{"compound": "ScAl7N8", "space_group": "Cm", "system": "Sr at the Al position, alloy with ordered site occupancy, 2a crystallographic site with 4 adjacent nitrogen atoms, 1.91 Å away on average", "method": "r²SCAN", "distance from the Sr atom to its nearest neighbour, N (charge 0) [Å]": 2.30, "displacement of the Sr atom from the lattice site (charge 0) [Å]": 0.16, "distance from the Sr atom to its nearest neighbour, N (charge -1) [Å]": 2.31, "displacement of the Sr atom from the lattice site (charge -1) [Å]": 0.05}